We ran HSE06 on Ga on Al's site next to Si on Al's site in α-Al2O3 (R-3c) (in its lowest form at each charge) (remark: its two charges lie on unlike sites or axes; not checked against measurements) and found that its transition level above valence band (+1/-1) is 7.01 eV, its pressure coefficient of the transition level's height above the valence band (+1/-1) is 35 meV/GPa and its pressure coefficient of the transition level's depth below the conduction band (+1/-1) is 17 meV/GPa.
We ran HSE06 on an Al-on-Si substitution paired with an interstitial H atom in beta-trisilicon tetranitride (total magnetic moment 0 μB for q = 0 and 1 μB for q = -1, metastable configuration at q = -1) (remark: one charge is never the lowest (negative U)) and found that its transition level above valence band (0/-1) is 5.71 eV and its transition level below conduction band (0/-1) is 0.06 eV.
We ran DD-r2SCAN on a Bi-on-Zn substitution in wurtzite zinc monoxide (M_tot = 0 μ_B at q = +3, M_tot = 1 μ_B at q = +2) and found that its transition level above valence band (+3/+2) is 0.50 eV and its transition level below conduction band (+3/+2) is 2.85 eV.
When an interstitial W atom in InAl3P4 (P-43m) (alloy with ordered site occupancies) is calculated with r2SCAN with HSE06 band edges (remark: a lower state may be missing; spin-orbit coupling matters here, and is left out; less sure for a partly filled d or f shell; the host's gap may be too narrow), the transition level above valence band (+2/+1) is 0.78 eV, the transition level below conduction band (+2/+1) is 1.62 eV, the transition level above valence band (+1/0) is 1.32 eV and the transition level below conduction band (+1/0) is 1.08 eV.
When a Cu-on-Ga substitution in cubic gallium monophosphide (M_tot = 1 μ_B at q = -1, M_tot = 0 μ_B at q = -2) is calculated with r²SCAN (remark: this method missed its lab check), the transition level above valence band (-1/-2) is 0.66 eV and the transition level below conduction band (-1/-2) is 1.19 eV.
We ran r²SCAN on a Nb-on-Hf substitution paired with a Sr-on-Hf substitution in monoclinic hafnium(IV) oxide (lowest-energy structure taken separately for each charge) (remark: not checked against measurements) and found that its transition level above valence band (-1/-2) is 3.61 eV, its pressure coefficient of the transition level's height above the valence band (-1/-2) is 18 meV/GPa and its pressure coefficient of the transition level's depth below the conduction band (-1/-2) is -13 meV/GPa.
When an Al-on-Sc substitution in C-type scandium sesquioxide (Sc sublattice position coordinated by 6 O atoms, mean separation 2.12 Å, total spin magnetization 1 μB (charge state +1), 0 μB (charge state 0), metastable state of the 0 defect) is calculated with HSE06, the transition level above valence band (+1/0) is 0.73 eV and the transition level below conduction band (+1/0) is 4.98 eV.
When substitutional Zn paired with interstitial Si in elemental silicon-I (M_tot = 1 μ_B at q = +1, M_tot = 0 μ_B at q = 0) is calculated with r²SCAN (remark: it has rearranged away from the named sites; this method missed its lab check), the transition level above valence band (+1/0) is 0.39 eV and the transition level below conduction band (+1/0) is 0.38 eV.